crystal; symmetry; case; method; remark; result
La2Rh2Ga; C2/c; (11-1) surface; PET-MAD, on structures that it relaxed and DFT didn't; on (11−1), nearest to La and Rh; "N2 dissociation barrier from the adsorbed state, with energies and relaxed structures from a machine-learned interatomic potential 1.15 eV; N2 dissociation TS energy from a machine-learning potential on structures it optimized -0.31 eV"
Nd1 Rh1 Si1(001) surface; P4/nmm; -; PET-MAD, on structures that it relaxed and DFT didn't; on (001), nearest to Si; "N2 dissociation barrier from the adsorbed state, with energies and relaxed structures from a machine-learned interatomic potential 1.21 eV; N2 dissociation TS energy from a machine-learning potential on structures it optimized -0.04 eV; dissociative adsorption energy of N2 with fragments on neighboring sites, relaxed and evaluated with a machine-learned potential -0.69 eV"
Pb1 Rh2 Zr2(110) surface; P4/mbm; -; PET-MAD, on structures that it relaxed and DFT didn't; on the Zr side of (110), nearest to Rh and Zr; "N2 dissociation barrier from the adsorbed state, with energies and relaxed structures from a machine-learned interatomic potential 0.38 eV; dissociative adsorption energy of N2 with fragments on neighboring sites, relaxed and evaluated with a machine-learned potential -2.97 eV"